Simulation summary

dissociation of adsorbed SiCl$_{3}$N(C(CH$_{3}$)(NCH(CH$_{3}$)$_{2}$))(CH(CH$_{3}$)$_{2}$) into adsorbed iPr-amd and adsorbed SiCl$_{3}$ on Co/Si-terminated CoSi(100), iPr-amd: N,N'-diisopropylacetamidinate | optB88-vdW//rev-vdW-DF2 (remark: not checked against measurements; a lower, chelated state may have been missed) | reaction energy at infinite separation of the adsorbed species: -1.95 eV
the gas-phase dissociative ionization e⁻ + AlH(NEtMe) → Al(NEtMe) + H⁺ + 2 e⁻ | PBE0-D3(BJ)//ωB97X-D3(BJ) (remark: not checked against measurements) | thermodynamic energy threshold E$_{thr}$ at 0 K: 15.43 eV
pseudomorphic Ni on clean TiN(100) | RPBE (remark: the same calculation in r2SCAN+rVV10 missed its lab check on wetting) | energy change per atom on transferring metal from its unstrained bulk to monolayer 1 (negative when it wets): 1.07 eV | formation energy per atom of monolayer 2 relative to the unstrained bulk metal: -0.04 eV | formation energy per atom of monolayer 3 relative to the unstrained bulk metal: 0.00 eV | surface energy change Δγ at 1 ML, with the film metal referenced to its bulk: 1.92 J m⁻² | E$_{b}$(1 ML) = (E$_{slab}$ + N E$_{atom}$ − E$_{ML}$/slab)/N: 3.06 eV
gaseous Rh(acac), name: (acetylacetonato)rhodium | r2SCAN-D4//ωB97X-D3(BJ) (remark: not checked against measurements; a ground state's spin is unsure) | first vertical ionization energy: 6.82 eV | adiabatic ionization energy (AIE): 6.71 eV | vertical electron affinity (VEA): 0.71 eV | adiabatic electron affinity E$_{ea}$: 0.76 eV | anion vertical detachment energy: 0.92 eV
bare Ru(0001), bis(ethylcyclopentadienyl)ruthenium adsorbed on a full inhibitor layer of diethyl disulfide (bound by Et2S2 → 2 C2H5S*; 2.5 per nm²), less one molecule per cell,, 1.57 nm² cell | rev-vdW-DF2//r2SCAN+rVV10 (remark: not checked against measurements) | molecular E$_{ads}$, negative for exothermic adsorption: -0.97 eV
single gas-phase pair of neutral Sc and Ni atoms, lowest electronic state found, classical scattering by the repulsive part of the potential, by centre-of-mass energy | scalar-relativistic MP2 (remark: not checked against measurements; far from CCSD(T), as second order isn't enough) | σ$_{m}$ at 100 eV: 2.96 Å² | σ$_{m}$ at 300 eV: 1.84 Å² | σ$_{m}$ at 1000 eV: 1.00 Å² | σ$_{m}$ at 3000 eV: 0.508 Å²
the gas-phase reaction SiH3Cl + NH3 → SiH2Cl(NH2) + H2 | CCSD(T)//PBE0-D3(BJ) (remark: not checked against measurements; the barrier from the reactants' complex may be much higher) | single-step enthalpy barrier at 298 K from separated reactants: 147.5 kJ mol⁻¹
zinc blende Si$_{0.5}$Ge$_{0.5}$, phosphorus–boron defect pair (P$_\text{Ge}$–B$_\text{Ge}$), an ordered alloy, charge 0, atom: Si with 1 B at 2.09 Å, 1 P at 2.42 Å and 2 Ge at 2.44 Å, 2.1 Å from the defect | PBEsol ΔSCF on r2SCAN geometries (remark: such values missed their lab check; one k-point can split like atoms by about 0.3 eV; the frozen core may make Si's shifts 10 to 20% too large) | change in silicon 2p binding energy from its perfect-crystal value: 0.49 eV
gallium nitride GaN, hydrogen–iron defect pair (H$_\text{i}$–Fe$_\text{Ga}$), charge 0, spin 2, about Cs symmetry, nucleus: Ga with 4 N at 1.93 to 1.96 Å, 2.75 Å from the atom with the most spin, mean of 2 alike | PBEsol on HSE06 geometries | ⁶⁹Ga quadrupole coupling constant: -7.66 MHz | net spin within the atom's Voronoi cell: 0.005 electrons
amorphous organosilica (SiCOH) with a quarter of its siloxane linkages replaced by Si-CH$_{2}$-Si (represented by Si$_{32}$C$_{16}$O$_{48}$H$_{32}$), reaction Si-O + H2 → Si-H + H-O of one molecule with one Si-O bond, lowest found in a search over such bonds | PBE0-D3(BJ) on r2SCAN+rVV10 geometries (remark: barely checked against measurements; the glass is a bond-switching model; probably about 0.2 eV too low, to judge by coupled cluster on molecules) | E(TS) − E(free molecule) − E(empty glass): 2.11 eV
single rhodium adatom on Rh(111) under a 1.5% biaxial compressive strain | transition-state theory on RPBE with PBEsol's prefactor (remark: not checked against measurements) | per-path rate constant for hopping in the lowest-barrier direction at 25 °C: 8.3e+09 s⁻¹ | per-path rate constant for hopping in the lowest-barrier direction at 100 °C: 2.5e+10 s⁻¹ | per-path rate constant for hopping in the lowest-barrier direction at 250 °C: 8.7e+10 s⁻¹
Ge(100)-(2×1), with one OH and one H on each dimer, and every OH on the same side of the row, band of the bend of OH bonded to Ge (2 modes per cell) at the reacting site before the step O-H* + Hf(NMe2)4 → O-Hf(NMe2)3* + HNMe2, 1.3 nm² cell | GGA-PBEsol (remark: not checked against measurements; rough, from few k-points) | IR intensity per cell summed over both in-plane directions: 470 km/mol
aqueous conversion of [Ti(C2H3O2)(OH)3(H2O)] (distorted octahedral, singlet, ligand bound by 2 carboxyl O) to [Ti(C2H3O2)(OH)3(H2O)2] (octahedral, singlet, ligand bound by 1 carboxyl O), balanced by liquid water; ligand, in any protonation state: acetate | PBE0-D3(BJ)/SMD//B3LYP-D4 with no outer waters (remark: not checked against measurements) | ΔG°(25 °C): 13.6 kJ mol⁻¹
beta-Si$_{3}$N$_{4}$ in P6$_{3}$/m, #176, germanium-for-nitrogen substitution (Ge$_\text{N}$), on the N site with 3 Si neighbours at a mean 1.73 Å, net spin 0 μB at charge +1 and 1 μB at charge 0 | HISS (remark: one charge is never the lowest (negative U); such values missed their lab check) | Franck–Condon relaxation energy in charge state +1 after a vertical transition from charge state 0: 1.07 eV | mean number of phonons emitted (Huang–Rhys factor) on relaxing in charge state +1 from the charge 0 geometry: 28 | effective harmonic phonon energy of the q = +1 potential energy curve in the +1/0 configuration coordinate diagram: 33 meV | Franck–Condon relaxation energy in charge state 0 after a vertical transition from charge state +1: 1.55 eV | mean number of phonons emitted (Huang–Rhys factor) on relaxing in charge state 0 from the charge +1 geometry: 54 | effective harmonic phonon energy of the q = 0 potential energy curve in the +1/0 configuration coordinate diagram: 26 meV
a-In–Ga–Zn–O with cation ratio In:Ga:Zn = 1:3:6, O atom (neighbours Ga at 1.88 Å (which has 4 O), Ga at 1.91 Å (4 O), Zn at 1.97 Å (3 O); 5.93 Å from the defect) at an O vacancy holding one H (charge 0; as H on metal; the missing O was bonded to 2 Ga and 2 Zn; nearest metals Zn at 1.8 Å, Zn at 2.2 Å, Ga at 2.7 Å, Ga at 3.1 Å and Ga at 3.4 Å) | r²SCAN (remark: not checked against measurements; a learned potential made the glass; this form is never the stable one in HSE06) | ¹⁷O a$_{iso}$: -93.0 MHz | ¹⁷O hyperfine principal value (smallest in magnitude): -83.0 MHz | intermediate-magnitude principal component of the oxygen-17 hyperfine interaction: -83.0 MHz | principal value of A(¹⁷O) with the largest magnitude: -114 MHz
Al on In's site near the interface of amorphous HfO2 on amorphous In2O3, 3.0 Å into the amorphous In2O3 from interface 1 | HSE (remark: one site in one model; the glass itself may hold the carrier; this method missed its lab check) | +2/0 CTL referenced to the VBM of amorphous In$_{2}$O$_{3}$: 1.58 eV
a free-standing (0001) film of 8 cation layers cut from α (corundum, R-3c) Al2O3, indexed on a 4.8 × 4.8 × 13.0 Å cell, with 3 H2O taken up on each face per 20 Å² cell | one-shot HSE06 on r2SCAN+rVV10 orbitals and geometries (remark: not checked against measurements) | energy with respect to the bulk α phase (corundum, R-3c) and gas-phase H$_{2}$O at 0 K: -28.2 meV per cation
wurtzite ZnO with 25% Be on the cation sublattice, (0001) film at -3% biaxial strain, one quasi-random Zn36Be12O48 cell | r²SCAN (remark: not checked against measurements) | static k value perpendicular to the c-axis at fixed strain: 7.98 | ε$_{∥}$(0) for E ∥ c at fixed strain: 9.58
Hf-Ni-Sn compound Hf$_{5}$NiSn$_{3}$ in P6$_{3}$/mcm, #193, r2SCAN structure | LAK + Boltzmann transport with a constant mean free path (remark: not checked against measurements) | orbital magnetoresistance with the field perpendicular to the current (three-axis average, field × mean free path = 100 T nm): 4.5 % | orbital magnetoresistance with the field perpendicular to the current (three-axis average, field × mean free path = 1000 T nm): 98 % | longitudinal orbital magnetoresistance Δρ/ρ at Bℓ = 100 T nm, averaged over three axes: 2.6 % | longitudinal orbital magnetoresistance Δρ/ρ at Bℓ = 1000 T nm, averaged over three axes: 38 %
amorphous HfO$_{2}$ with 6.7 OH per 100 Å² of surface, reaction O-H* + Hf(NEtMe)4 → O-Hf(NEtMe)3* + HNEtMe (Hf(NEtMe)4 = tetrakis(ethylmethylamido)hafnium) at a full inhibitor layer of aniline (bound by aniline + OH* → C6H6N* + H2O; 4.2 per nm²), 1.19 nm² cell | HSE06-D3(BJ)//r2SCAN+rVV10 (remark: not checked against measurements; a surface atom is drawn up, over an unknown barrier; one patch of a glass that a learned potential made) | ΔE, separated reactants → adsorbed products: 0.21 eV | ΔE$_{rxn}$ (separated reactants → separated products): 0.53 eV
clean m-ZrO$_{2}$(-111), reaction Zr(HCOO)3* + HCOOH(g) → Zr(HCOO)4* + H* (on O) at a top Zr atom (originally bonded to 6 O), 1.33 nm² cell | ωB97M-V//r2SCAN+rVV10 (remark: not checked against measurements; a state may be metastable) | reaction energy of the ligand's uptake: -1.10 eV
single gas-phase pair of neutral Si and I atoms, lowest electronic state found, relative to the separate atoms | scalar-relativistic r2SCAN (remark: not checked against measurements) | V(r = 0.25 Å): 7872.4 eV | V(r = 0.3 Å): 5254.5 eV | V(r = 0.35 Å): 3627.8 eV | V(r = 0.4 Å): 2555.8 eV | V(r = 0.45 Å): 1851.9 eV | V(r = 0.5 Å): 1381.1 eV
gas-phase oxidative addition of CH$_{4}$ to Ru(dmbd)(CO)$_{2}$ to give RuH(dmbd)(CH$_{3}$)(CO)$_{2}$, dmbd: 2,3-dimethylbutadiene | ωB97X-D3(BJ) (remark: a species has a lower, rearranged form; the path may end in a higher isomer of the product) | r(C···H) in the product (cleaved bond): 3.73 Å | MBO of the broken C–H bond in the product: 0.02 | Ru–C internuclear separation for the product's new bond: 2.21 Å | BO_Mayer(Ru–C) of the new bond in the product: 0.83 | Ru–H internuclear separation for the product's new bond: 1.62 Å | BO_Mayer(Ru–H) of the new bond in the product: 0.73
single Li adatom on free-standing pristine monolayer 1H-WSe$_{2}$ under 4% biaxial tensile strain | HSE06+rVV10 on r2SCAN+rVV10 geometries (remark: not checked against measurements) | energy barrier for passing through the monolayer from the landing site: 2.24 eV